Simulation summary

a-GaZnO (Ga:Zn = 1:2), O atom (bonded to 4 Zn; 3.53 Å from the defect) at an O vacancy (charge 0; the missing O was bonded to 1 Ga and 2 Zn; nearest metals Zn at 1.3 Å, Ga at 1.6 Å, Zn at 2.2 Å, Zn at 3.4 Å and Ga at 3.4 Å)
functional: r2SCAN
remark: such values missed their lab check; a learned potential made the glass
quadrupole coupling C_Q of ¹⁷O: 1.25 MHz
field-gradient asymmetry η: 0.67

amorphous In-Ga-Zn oxide (In:Ga:Zn = 3:1:2), O atom (bonded to 2 In and 1 Zn; 3.72 Å from the defect) at interstitial H (charge -1; as a hydroxyl; nearest metals In at 2.5 Å, In at 2.6 Å, Zn at 2.6 Å, Zn at 2.7 Å and Zn at 2.7 Å)
functional: HSE06 on r2SCAN geometries
remark: such values missed their lab check; a learned potential made the glass; metals trap two of the electrons, and in HSE06 such forms are almost never as stable as charge +1; includes a lasting rearrangement of the glass
quadrupole coupling C_Q of ¹⁷O: 5.67 MHz

amorphous indium gallium zinc oxide with an atomic ratio of In:Ga:Zn = 3:1:1, O atom (bonded to 3 In at 2.06 to 2.21 Å), defect-free, quenched sample 8
functional: HSE06 on r2SCAN geometries
remark: such values missed their lab check; a learned potential made the glass
quadrupole coupling C_Q of ¹⁷O: 3.58 MHz

amorphous indium gallium zinc oxide with an atomic ratio of In:Ga:Zn = 1:2:1, O atom (bonded to 3 In and 1 Zn; 3.31 Å from the defect) at an O vacancy holding one H (charge +1; as H on metal; the missing O was bonded to 1 In and 2 Zn; nearest metals Zn at 1.9 Å, In at 1.9 Å, Zn at 1.9 Å, Ga at 3.5 Å and Ga at 3.7 Å)
functional: LAK on r2SCAN geometries
remark: such values missed their lab check; a learned potential made the glass; includes a lasting rearrangement of the glass
quadrupole coupling C_Q of ¹⁷O: 1.86 MHz

a-InGaO (In:Ga = 3:1), O atom (bonded to 3 In and 1 Ga; 2.67 Å from the defect) at an O vacancy with one H 3.6 Å away (charge -1; as H on metal; the missing O was bonded to 3 In and 1 Ga; the metals nearest to the vacant site are Ga at 1.3 Å, In at 1.7 Å, In at 2.6 Å, In at 2.6 Å and In at 3.7 Å)
functional: LAK on r2SCAN geometries
remark: such values missed their lab check; a learned potential made the glass; metals trap two of the electrons, and in HSE06 such forms are almost never as stable as charge +1
quadrupole coupling C_Q of ¹⁷O: 3.10 MHz

amorphous indium gallium zinc oxide with an atomic ratio of In:Ga:Zn = 2:3:1, O atom (bonded to 2 In and 1 Ga; 2.74 Å from the defect) at an O vacancy (charge +2; the missing O was bonded to 2 In and 2 Ga; nearest metals Ga at 2.2 Å, In at 2.4 Å, In at 2.5 Å, Ga at 3.0 Å and Ga at 3.3 Å)
functional: HSE06 on r2SCAN geometries
remark: such values missed their lab check; a learned potential made the glass
quadrupole coupling C_Q of ¹⁷O: 5.05 MHz

amorphous indium gallium zinc oxide with an atomic ratio of In:Ga:Zn = 1:4:1, O atom (bonded to 3 Ga; 2.84 Å from the defect) at an O vacancy holding one H (charge -1; as H on metal; the missing O was bonded to 1 In, 2 Ga and 1 Zn; nearest metals Ga at 1.7 Å, Zn at 2.1 Å, In at 2.3 Å, Ga at 2.6 Å and Ga at 3.4 Å)
functional: HSE06 on r2SCAN geometries
remark: such values missed their lab check; a learned potential made the glass; metals trap two of the electrons, and in HSE06 such forms are almost never as stable as charge +1; includes a lasting rearrangement of the glass
quadrupole coupling C_Q of ¹⁷O: 5.68 MHz

a-InGaO (In:Ga = 1:2), O atom (bonded to 1 In and 2 Ga; 2.98 Å from the defect) at interstitial H (charge -1; as H on metal; nearest metals Ga at 1.7 Å, Ga at 1.9 Å, In at 3.3 Å, Ga at 3.4 Å and Ga at 3.4 Å)
functional: LAK on r2SCAN geometries
remark: such values missed their lab check; a learned potential made the glass; usually not the lowest form at this charge
quadrupole coupling C_Q of ¹⁷O: -3.65 MHz

a-InZnO (In:Zn = 1:5), O atom (bonded to 4 Zn; 3.54 Å from the defect) (the higher in coupling of 2 such) at interstitial H (charge +1; as a hydroxyl; nearest metals Zn at 2.3 Å, Zn at 2.3 Å, Zn at 2.6 Å, Zn at 2.6 Å and Zn at 2.7 Å)
functional: LAK on r2SCAN geometries
remark: such values missed their lab check; a learned potential made the glass
quadrupole coupling C_Q of ¹⁷O: 2.59 MHz

a-InGaO (In:Ga = 1:1), O atom (bonded to 2 In and 1 Ga; 1.60 Å from the defect) at interstitial H (charge -1; as a hydroxyl; nearest metals Ga at 2.3 Å, Ga at 2.5 Å, In at 2.5 Å, In at 3.2 Å and In at 3.2 Å)
functional: r2SCAN
remark: such values missed their lab check; a learned potential made the glass; metals trap two of the electrons, and in HSE06 such forms are almost never as stable as charge +1; includes a lasting rearrangement of the glass; the sign means little, as η is near 1
quadrupole coupling C_Q of ¹⁷O: 2.78 MHz
field-gradient asymmetry η: 0.94

amorphous In-Zn oxide (In:Zn = 2:1), O atom (bonded to 2 In and 2 Zn; 3.32 Å from the defect) at an O vacancy (charge +2; the missing O was bonded to 4 In; nearest metals In at 2.1 Å, In at 2.3 Å, In at 2.5 Å, In at 2.6 Å and In at 3.3 Å)
functional: r2SCAN
remark: such values missed their lab check; a learned potential made the glass
quadrupole coupling C_Q of ¹⁷O: 2.79 MHz
field-gradient asymmetry η: 0.60

a-GaZnO (Ga:Zn = 2:1), O atom (bonded to 2 Ga and 1 Zn; 2.72 Å from the defect) at interstitial H (charge -1; as a hydroxyl; nearest metals Ga at 2.4 Å, Zn at 2.5 Å, Zn at 2.6 Å, Zn at 2.6 Å and Ga at 2.7 Å)
functional: LAK on r2SCAN geometries
remark: such values missed their lab check; a learned potential made the glass; metals trap two of the electrons; includes a lasting rearrangement of the glass
quadrupole coupling C_Q of ¹⁷O: 3.51 MHz

a-InGaO (In:Ga = 2:1), O atom (bonded to 3 Ga; 2.81 Å from the defect) at an O vacancy holding two H (charge +2; as one H on metal and a hydroxyl; the missing O was bonded to 2 In and 2 Ga; nearest metals Ga at 1.8 Å, Ga at 1.9 Å, In at 2.7 Å, In at 3.2 Å and Ga at 3.5 Å)
functional: LAK on r2SCAN geometries
remark: such values missed their lab check; a learned potential made the glass; includes a lasting rearrangement of the glass
quadrupole coupling C_Q of ¹⁷O: 6.66 MHz

In2O3 with an amorphous structure, O atom (bonded to 3 In; 3.49 Å from the defect) at interstitial H (charge +1; as a hydroxyl; nearest metals In at 2.7 Å, In at 2.7 Å, In at 2.7 Å, In at 3.2 Å and In at 3.8 Å)
functional: HSE06 on r2SCAN geometries
remark: such values missed their lab check; a learned potential made the glass; the structure isn't a minimum in HSE06
quadrupole coupling C_Q of ¹⁷O: 6.67 MHz

amorphous In-Ga-Zn oxide (In:Ga:Zn = 4:1:1), O atom (bonded to 2 In and 2 Ga; 2.78 Å from the defect) at an O vacancy with one H 4.0 Å away (charge -1; as H on metal; the missing O was bonded to 4 In; the metals nearest to the vacant site are In at 1.7 Å, In at 1.9 Å, In at 2.0 Å, Zn at 3.7 Å and Ga at 3.8 Å)
functional: r2SCAN
remark: such values missed their lab check; a learned potential made the glass; metals trap two of the electrons, and in HSE06 such forms are almost never as stable as charge +1
quadrupole coupling C_Q of ¹⁷O: 4.20 MHz
field-gradient asymmetry η: 0.64

Ga2O3 with an amorphous structure, O atom (bonded to 3 Ga at 1.90 to 1.95 Å), defect-free, quenched sample 8
functional: r2SCAN
remark: such values missed their lab check; a learned potential made the glass
quadrupole coupling C_Q of ¹⁷O: 6.13 MHz
field-gradient asymmetry η: 0.61

a-GaZnO (Ga:Zn = 1:1), O atom (bonded to 1 Ga and 3 Zn; to 4 Zn without the defect; 2.68 Å from the defect) at an O vacancy with one H 2.2 Å away (charge -1; as H on metal; the missing O was bonded to 1 Ga and 3 Zn; the metals nearest to the vacant site are Ga at 1.5 Å, Zn at 1.7 Å, Zn at 1.8 Å, Zn at 2.0 Å and Ga at 3.3 Å)
functional: LAK on r2SCAN geometries
remark: such values missed their lab check; a learned potential made the glass; metals trap two of the electrons
quadrupole coupling C_Q of ¹⁷O: 1.65 MHz

amorphous Ga-Zn oxide (Ga:Zn = 1:5), O atom (bonded to 2 Ga and 2 Zn; 2.82 Å from the defect) at an O vacancy with one H 2.8 Å away (charge -1; as H on metal; the missing O was bonded to 1 Ga and 2 Zn; the metals nearest to the vacant site are Zn at 1.5 Å, Ga at 1.6 Å, Zn at 1.9 Å, Zn at 3.2 Å and Zn at 3.5 Å)
functional: LAK on r2SCAN geometries
remark: such values missed their lab check; a learned potential made the glass; metals trap two of the electrons, and in HSE06 such forms are almost never as stable as charge +1
quadrupole coupling C_Q of ¹⁷O: 3.66 MHz

a-GaZnO (Ga:Zn = 5:1), O atom (bonded to 2 Ga and 1 Zn; to 3 Ga and 1 Zn without the defect; 1.33 Å from the defect) at an O vacancy (charge +2; the missing O was bonded to 3 Ga and 1 Zn; nearest metals Ga at 1.9 Å, Ga at 2.3 Å, Zn at 2.5 Å, Ga at 2.8 Å and Ga at 3.0 Å)
functional: HSE06 on r2SCAN geometries
remark: such values missed their lab check; a learned potential made the glass; includes a lasting rearrangement of the glass
quadrupole coupling C_Q of ¹⁷O: 5.06 MHz

amorphous In-Zn oxide (In:Zn = 1:3), O atom (bonded to 2 In and 1 Zn; 2.14 Å from the defect) at an O vacancy (charge +2; the missing O was bonded to 1 In and 3 Zn; nearest metals Zn at 2.3 Å, Zn at 2.3 Å, Zn at 2.5 Å, In at 2.5 Å and Zn at 3.1 Å)
functional: LAK on r2SCAN geometries
remark: such values missed their lab check; a learned potential made the glass; includes a lasting rearrangement of the glass
quadrupole coupling C_Q of ¹⁷O: 3.63 MHz

a-InGaO (In:Ga = 1:5), O atom (bonded to 1 In and 2 Ga; 2.55 Å from the defect) at interstitial H (charge -1; as H on metal; nearest metals Ga at 1.5 Å, Ga at 2.3 Å, Ga at 2.9 Å, Ga at 3.3 Å and In at 3.4 Å)
functional: LAK on r2SCAN geometries
remark: such values missed their lab check; a learned potential made the glass; usually not the lowest form at this charge
quadrupole coupling C_Q of ¹⁷O: 4.62 MHz

amorphous In-Zn oxide (In:Zn = 5:1), O atom (bonded to 3 In and 1 Zn; 2.76 Å from the defect) at interstitial H (charge -1; as a hydroxyl; nearest metals In at 2.6 Å, In at 2.8 Å, In at 2.8 Å, In at 2.8 Å and In at 2.8 Å)
functional: LAK on r2SCAN geometries
remark: such values missed their lab check; a learned potential made the glass; it may ionize in a larger cell; metals trap two of the electrons, and in HSE06 such forms are almost never as stable as charge +1; includes a lasting rearrangement of the glass
quadrupole coupling C_Q of ¹⁷O: -2.15 MHz

amorphous indium gallium zinc oxide with an atomic ratio of In:Ga:Zn = 2:1:3, O atom (bonded to 1 In, 1 Ga and 2 Zn; 3.06 Å from the defect) at an O vacancy holding one H (charge -1; as H on metal; the missing O was bonded to 2 In and 2 Zn; nearest metals In at 1.4 Å, In at 2.3 Å, Zn at 2.4 Å, Zn at 3.1 Å and Zn at 3.1 Å)
functional: r2SCAN
remark: such values missed their lab check; a learned potential made the glass; it may ionize in a larger cell; metals trap two of the electrons, and in HSE06 such forms are almost never as stable as charge +1
quadrupole coupling C_Q of ¹⁷O: 2.13 MHz
field-gradient asymmetry η: 0.77

amorphous indium gallium zinc oxide with an atomic ratio of In:Ga:Zn = 3:2:1, O atom (bonded to 2 In, 1 Ga and 1 Zn; 3.07 Å from the defect) at an O vacancy (charge 0; the missing O was bonded to 1 In, 1 Ga and 1 Zn; nearest metals Zn at 2.1 Å, In at 2.3 Å, Ga at 2.5 Å, Ga at 2.6 Å and Zn at 3.2 Å)
functional: LAK on r2SCAN geometries
remark: such values missed their lab check; a learned potential made the glass
quadrupole coupling C_Q of ¹⁷O: -2.82 MHz